PBEsol run on Zr₂CN (P4/mmm, tetragonal) finished: density of states within about 0.2 eV of the Fermi energy = 0.249 states/eV per atom, mean magnitude of the group velocity on the Fermi surface = 7.997 10⁵ m/s
r²SCAN run on VScI₆ (P3̄1m, trigonal) finished: density of states within about 0.2 eV of the Fermi energy = 0.699 states/eV per atom, degree of spin polarisation around E_F = 98.08 %, max. atomic spin moment m_s = 2.002 Bohr magnetons
LDA run on MoSnS₄ (P2/m, monoclinic) finished: density of states within about 0.2 eV of the Fermi energy = 0.415 states/eV per atom
RPBE+D3 run on Bi₂Au₄Ba (R3̄m, rhombohedral) finished: density of states within about 0.2 eV of the Fermi energy = 0.326 states/eV per atom
AM05 run on Zr3Al (Pm-3m) finished: density of states within about 0.2 eV of the Fermi energy = 0.692 states/eV per atom
LDA run on Ta₂CSi (Pmm2, orthorhombic) finished: density of states within about 0.2 eV of the Fermi energy = 0.582 states/eV per atom, mean magnitude of the group velocity on the Fermi surface = 3.130 10⁵ m/s
PBEsol run on WS3 (Pm-3m) finished: density of states within about 0.2 eV of the Fermi energy = 0.627 states/eV per atom, mean magnitude of the group velocity on the Fermi surface = 5.487 10⁵ m/s, ΔE (vs. P6/mmm phase) = 34.43 meV per atom
WC run on CrB-type VB (Cmcm, orthorhombic) finished: density of states within about 0.2 eV of the Fermi energy = 0.305 states/eV per atom, mean magnitude of the group velocity on the Fermi surface = 3.904 10⁵ m/s
PBEsol run on ReMoSe₄ (P6̄m2, hexagonal) finished: density of states within about 0.2 eV of the Fermi energy = 0.595 states/eV per atom
PBEsol run on InCuGa₂ (P4/mmm, tetragonal) finished: density of states within about 0.2 eV of the Fermi energy = 0.416 states/eV per atom, mean magnitude of the group velocity on the Fermi surface = 12.05 10⁵ m/s, G_H = 3.53 GPa, Young's modulus E in the Hill approximation = 10.40 GPa, elastic stiffness coefficient c11 = 90.89 GPa, elastic stiffness coefficient c12 = 55.07 GPa
PBEsol run on CdAu (Pnma, orthorhombic) finished: density of states within about 0.2 eV of the Fermi energy = 0.279 states/eV per atom
PBE run on Ti₄C₃N (Pm3̄m, cubic), biaxial ε_∥ = +0.8%, (001) plane finished: density of states within about 0.2 eV of the Fermi energy = 0.223 states/eV per atom
r²SCAN run on PdPtNi2Si4 (Pm), +4.5% uniaxial strain along [010] finished: density of states within about 0.2 eV of the Fermi energy = 0.234 states/eV per atom, energy difference ΔE with respect to the unstrained lattice = 9.948 meV per atom, uniaxial stress σ (positive in tension) = 5.638 GPa
PBE run on Co₂Rh (C2/m, monoclinic) finished: density of states within about 0.2 eV of the Fermi energy = 1.372 states/eV per atom, degree of spin polarisation around E_F = -43.91 %, max. atomic spin moment m_s = 1.860 Bohr magnetons
vdW-DF-cx run on Al₃Pt₂ (P3̄m1, trigonal) finished: density of states within about 0.2 eV of the Fermi energy = 0.172 states/eV per atom
r²SCAN run on ordered W₀.₅Mo₀.₅ (Cmme, orthorhombic) finished: density of states within about 0.2 eV of the Fermi energy = 0.490 states/eV per atom